Calculated properties

compound; space group; theory; ⟨ε2^inter⟩ (800–2500 nm)
TiPt5Zn2; I4/mmm; r²SCAN; 32